Simulation summary

Within MS2, Cl6CsKSn (F-43m) is found to have an average electron effective mass of 0.58 m₀.

Cd4SnS3Te2 (I4mm) (at 1.5 GPa) was studied in LAK, where its electronic density of states near the Fermi level (within about 0.2 eV) equals 0.136 states/eV per atom.